## H at an interstitial site in amorphous In-Ga-Zn oxide (In:Ga:Zn = 3:1:2 at. ratio), 168-atom model no. 2
HISS + transition-state theory with r²SCAN prefactors results
remark: a learned potential made the glass; the activation energy is too high, to judge by measurements
log D (base 10, D in cm²/s) for the +1 charge state at 100 °C: -19.9
log D (base 10, D in cm²/s) for the +1 charge state at 200 °C: -16.0
log D (base 10, D in cm²/s) for the +1 charge state at 300 °C: -13.4
log D (base 10, D in cm²/s) for the +1 charge state at 400 °C: -11.5

## interstitial H in amorphous InGaZnO4 (cooled at 270 K/ps), mean over samples
HISS + transition-state theory with r²SCAN prefactors results
remark: a learned potential made the glass; the activation energy is too high, to judge by measurements
log D (base 10, D in cm²/s) at 100 °C with E$_F$ pinned at the CBM and trapping in the -1 charge state: -21.0

## H_i in a-InGaSnZnO (In:Ga:Sn:Zn = 2:1:1:2), mean over samples
r²SCAN + transition-state theory results
remark: a learned potential made the glass; the activation energy is too high, to judge by measurements on In-Ga-Zn oxides
log D (base 10, D in cm²/s) for the +1 charge state at 100 °C: -17.8
log D (base 10, D in cm²/s) for the +1 charge state at 200 °C: -14.3
log D (base 10, D in cm²/s) for the +1 charge state at 300 °C: -12.0
log D (base 10, D in cm²/s) for the +1 charge state at 400 °C: -10.5

## H at an interstitial site in amorphous In-Ga-Zn oxide (In:Ga:Zn = 3:1:1 at. ratio), 168-atom model no. 5
HSE06 + transition-state theory with r²SCAN prefactors results
remark: a learned potential made the glass; the activation energy is too high, to judge by measurements
log D (base 10, D in cm²/s) for the +1 charge state at 100 °C: -17.3
log D (base 10, D in cm²/s) for the +1 charge state at 200 °C: -13.9
log D (base 10, D in cm²/s) for the +1 charge state at 300 °C: -11.7

## interstitial H in amorphous In-W-Zn oxide (In:W:Zn = 3:1:2), 155-atom sample no. 4
HSE06 (relaxed in HSE06) + transition-state theory with r²SCAN prefactors results
remark: a learned potential made the glass; the activation energy is too high, to judge by measurements on In-Ga-Zn oxides
log D (base 10, D in cm²/s) for the +1 charge state at 100 °C: -22.1
log D (base 10, D in cm²/s) for the +1 charge state at 200 °C: -17.9
log D (base 10, D in cm²/s) for the +1 charge state at 300 °C: -15.2
log D (base 10, D in cm²/s) for the +1 charge state at 400 °C: -13.2

## H_i defect in amorphous In-Mg oxide, cation ratio In:Mg = 5:1, 145-atom model no. 3
HSE06 + transition-state theory with r²SCAN prefactors results
remark: a learned potential made the glass; the activation energy is too high, to judge by measurements on In-Ga-Zn oxides
log D (base 10, D in cm²/s) for the +1 charge state at 100 °C: -18.5
log D (base 10, D in cm²/s) for the +1 charge state at 200 °C: -14.9
log D (base 10, D in cm²/s) for the +1 charge state at 300 °C: -12.5
log D (base 10, D in cm²/s) for the +1 charge state at 400 °C: -10.8

## V_O in a-In-Zn-O (In:Zn = 1:2), 156-atom model no. 1
HSE06 (relaxed in HSE06) + transition-state theory with r²SCAN prefactors results
remark: a learned potential made the glass; not checked against measurements
log D (base 10, D in cm²/s) for the +2 charge state at 100 °C: -19.0
log D (base 10, D in cm²/s) for the +2 charge state at 200 °C: -15.2
log D (base 10, D in cm²/s) for the +2 charge state at 300 °C: -12.8
log D (base 10, D in cm²/s) for the +2 charge state at 400 °C: -11.2

## H at an interstitial site in amorphous In-Ga-Zn oxide (In:Ga:Zn = 1:4:1 at. ratio), 174-atom model no. 5
HSE06 + transition-state theory with r²SCAN prefactors results
remark: a learned potential made the glass; the activation energy is too high, to judge by measurements
log D (base 10, D in cm²/s) for the +1 charge state at 100 °C: -20.2
log D (base 10, D in cm²/s) for the +1 charge state at 200 °C: -16.1
log D (base 10, D in cm²/s) for the +1 charge state at 300 °C: -13.5
log D (base 10, D in cm²/s) for the +1 charge state at 400 °C: -11.6

## interstitial H in amorphous In-Ga-Zn oxide (In:Ga:Zn = 2:1:3), 162-atom sample no. 3
HSE06 (relaxed in HSE06) + transition-state theory with r²SCAN prefactors results
remark: a learned potential made the glass; the activation energy is too high, to judge by measurements
log D (base 10, D in cm²/s) for the +1 charge state at 100 °C: -16.4
log D (base 10, D in cm²/s) for the +1 charge state at 200 °C: -13.2
log D (base 10, D in cm²/s) for the +1 charge state at 300 °C: -11.0
log D (base 10, D in cm²/s) for the +1 charge state at 400 °C: -9.6